Computed values

Within PBEsol, tetragonal Al4GaIr (I41/amd) is found to have a lowest zone-centre optic mode frequency (negative when imaginary) of 108.0 cm^-1.
Mg2MnGaN4 (Pmn21) was studied in PBEsol, where its lowest zone-centre optic mode frequency (negative when imaginary) equals 121.1 cm^-1.
Within PBEsol, monoclinic SnAu2In2 (P21/m) is found to have a lowest zone-centre optic mode frequency (negative when imaginary) of 25.37 cm^-1.
Within Stillinger-Weber (force field), tetragonal Hg3STe2 (I-4m2) is found to have a lowest zone-centre optic mode frequency (negative when imaginary) of 46.05 cm^-1.
Within MACE-MPA-0 (machine-learned potential), Pt2CuZn (R-3m) is found to have a lowest zone-centre optic mode frequency (negative when imaginary) of 51.38 cm^-1.
tetragonal AlAu5Mg4 (P4/mmm) was studied in MACE-MPA-0 (machine-learned potential), where its lowest zone-centre optic mode frequency (negative when imaginary) equals 32.65 cm^-1.
Within PET-MAD-S 1.6 (machine-learned potential), tetragonal Zr2ScMg (P4mm) is found to have a lowest zone-centre optic mode frequency (negative when imaginary) of 106.8 cm^-1.
Ta2RuPt (C2/m) was studied in PBEsol, where its lowest zone-centre optic mode frequency (negative when imaginary) equals 66.32 cm^-1.
Within PET-OMAD-S (machine-learned potential), rhombohedral Ir6Nb7 (R-3m) is found to have a lowest zone-centre optic mode frequency (negative when imaginary) of 21.91 cm^-1.
trigonal Ga3Fe2 (P-3m1) was studied in PBEsol, where its lowest zone-centre optic mode frequency (negative when imaginary) equals 94.02 cm^-1.
Within PBEsol, monoclinic Na3Fr2Br5 (C2/m) is found to have a lowest zone-centre optic mode frequency (negative when imaginary) of 33.67 cm^-1.
Within PBEsol, rhombohedral Cr4V3 (R3m) is found to have a lowest zone-centre optic mode frequency (negative when imaginary) of 225.2 cm^-1.
hexagonal Zr8Sc (P6/mmm) was studied in PBEsol, where its lowest zone-centre optic mode frequency (negative when imaginary) equals 87.30 cm^-1.
Cd3Hg2SeTe4 (R3m) was studied in PBEsol, where its lowest zone-centre optic mode frequency (negative when imaginary) equals 16.83 cm^-1.
Within PBEsol, tetragonal Al3AgMn2 (P4/mmm) is found to have a lowest zone-centre optic mode frequency (negative when imaginary) of 70.32 cm^-1.
tetragonal ordered Rb0.8K0.2I (I4/mmm) was studied in PBEsol, where its lowest zone-centre optic mode frequency (negative when imaginary) equals 14.77 cm^-1.
tetragonal CuNiLaSi2 (P4/nmm) was studied in PBEsol, where its lowest zone-centre optic mode frequency (negative when imaginary) equals 101.5 cm^-1.
TiCoNiZn (F-43m) was studied in PBEsol, where its lowest zone-centre optic mode frequency (negative when imaginary) equals 190.8 cm^-1.
Within PBEsol, Ba2Au6ZnGa (R-3m) is found to have a lowest zone-centre optic mode frequency (negative when imaginary) of 28.05 cm^-1.
Within MACE-MPA-0 (machine-learned potential), tetragonal Ni2Fe2Mn (P4/mmm) (remark: doubtful: it relaxed to a cell whose proportions differ from the given one's by over 8%) is found to have a lowest zone-centre optic mode frequency (negative when imaginary) of 66.86 cm^-1.
Within PBEsol, tetragonal Zr4CN (I41md) is found to have a lowest zone-centre optic mode frequency (negative when imaginary) of 59.64 cm^-1.
tetragonal RuVNb4 (P4/mmm) was studied in PBEsol, where its lowest zone-centre optic mode frequency (negative when imaginary) equals 82.68 cm^-1.
Within PBEsol, tetragonal Ca4Sr3 (I4/mmm) is found to have a lowest zone-centre optic mode frequency (negative when imaginary) of 51.73 cm^-1.
monoclinic Pb3SSe2 (C2/c) was studied in PBEsol, where its lowest zone-centre optic mode frequency (negative when imaginary) equals 34.92 cm^-1.